Calculated properties

Crystal & Space group & System & Method & Minimum optical phonon frequency ω$_{min}$ at the Γ point (imaginary modes negative) [1/cm] \\
\hline
Cu2 Sc1 & I4/mmm, no. 139 & at 10 GPa & GGA-PBEsol & 191.6 \\
Cu6 Ga1 Sn1 & Pmm2, no. 25 & - & PET-OMAD-S (machine-learned potential) & 89.97 \\
Ba1 Se2 & I4/mmm, no. 139 & - & MACE-MPA-0+D3(BJ) (machine-learned potential) & 38.59 \\
Ge1 Pb2 Sn2 & Imm2, no. 44 & - & PET-OMAD-S (machine-learned potential) & 19.02 \\
K2PbSnIBr5 & Pmmm & - & MACE-MPA-0 (machine-learned potential) & -60.89 \\
wurtzite SiGe & - & -2% uniaxial strain along [1-100] & PET-MAD-S 1.6 (machine-learned potential) & 81.42 \\
F3 Sc1 & P$\bar{3}$m1, no. 164 & at 12 GPa & GGA-PBEsol & 185.9 \\
C6 Si5 Sn1 & Cm, no. 8 & - & GFN1-xTB (tight binding) & 116.7 \\